Calculated properties

| crystal | symmetry | method | result |
|---|---|---|---|
| Ag2IF·H2O | P21 | r2SCAN | Kurtz–Perry effective second-harmonic generation coefficient d<sub>KP</sub> 1.74 pm/V; largest nonlinear optical coefficient d with fundamental and second harmonic polarised in the same direction 2.99 pm/V; Miller's delta 0.039 pm/V |
| BPSe4 | I-4 | r2SCAN | Kurtz–Perry effective second-harmonic generation coefficient d<sub>KP</sub> 41.6 pm/V; largest nonlinear optical coefficient d with fundamental and second harmonic polarised in the same direction 56.8 pm/V; Miller's delta 0.191 pm/V |
| Sr<sub>3</sub>Sc<sub>4</sub>O<sub>9</sub> | R3 | r2SCAN | Kurtz–Perry effective second-harmonic generation coefficient d<sub>KP</sub> 0.70 pm/V; largest nonlinear optical coefficient d with fundamental and second harmonic polarised in the same direction 0.98 pm/V; Miller's delta 0.026 pm/V |
| MgCdTeSe | Cc | r2SCAN | Kurtz–Perry effective second-harmonic generation coefficient d<sub>KP</sub> 16.7 pm/V; largest nonlinear optical coefficient d with fundamental and second harmonic polarised in the same direction 23.2 pm/V; Miller's delta 0.166 pm/V |
| ordered Mg<sub>0.25</sub>Cd<sub>0.25</sub>Zn<sub>0.5</sub>Se | I-42m | r2SCAN | Kurtz–Perry effective second-harmonic generation coefficient d<sub>KP</sub> 13.7 pm/V; largest nonlinear optical coefficient d with fundamental and second harmonic polarised in the same direction 18.7 pm/V; Miller's delta 0.126 pm/V |
| LBO (LiB<sub>3</sub>O<sub>5</sub>) | - | r2SCAN | Kurtz–Perry effective second-harmonic generation coefficient d<sub>KP</sub> 0.66 pm/V; largest nonlinear optical coefficient d with fundamental and second harmonic polarised in the same direction 0.98 pm/V; Miller's delta 0.172 pm/V |
| Cs<sub>2</sub>CdV<sub>2</sub>O<sub>6</sub>Cl<sub>2</sub> | Cm | r2SCAN | Kurtz–Perry effective second-harmonic generation coefficient d<sub>KP</sub> 2.86 pm/V; largest nonlinear optical coefficient d with fundamental and second harmonic polarised in the same direction 4.39 pm/V; Miller's delta 0.273 pm/V |
| NaGe<sub>3</sub>P<sub>3</sub> | Pmc2<sub>1</sub> | r2SCAN | Kurtz–Perry effective second-harmonic generation coefficient d<sub>KP</sub> 13.0 pm/V; largest nonlinear optical coefficient d with fundamental and second harmonic polarised in the same direction 27.1 pm/V; Miller's delta 0.032 pm/V |
| Ag<sub>2</sub>HgSiS<sub>4</sub> | Pmn2<sub>1</sub> | r2SCAN | Kurtz–Perry effective second-harmonic generation coefficient d<sub>KP</sub> 17.3 pm/V; largest nonlinear optical coefficient d with fundamental and second harmonic polarised in the same direction 38.2 pm/V; Miller's delta 0.096 pm/V |
| Cd3ZnTe4 | P-43m | r2SCAN | Kurtz–Perry effective second-harmonic generation coefficient d<sub>KP</sub> 54.6 pm/V; largest nonlinear optical coefficient d with fundamental and second harmonic polarised in the same direction 74.6 pm/V; optical refractive index 2.755; Miller's delta 0.191 pm/V |
| ZrRhSb | F-43m | r2SCAN | Kurtz–Perry effective second-harmonic generation coefficient d<sub>KP</sub> 27.6 pm/V; largest nonlinear optical coefficient d with fundamental and second harmonic polarised in the same direction 37.7 pm/V; optical refractive index 3.883; Miller's delta 0.010 pm/V |
| BaCu2GeS4 | P3121 | r2SCAN | Kurtz–Perry effective second-harmonic generation coefficient d<sub>KP</sub> 1.50 pm/V; largest nonlinear optical coefficient d with fundamental and second harmonic polarised in the same direction 2.17 pm/V; Miller's delta 0.007 pm/V |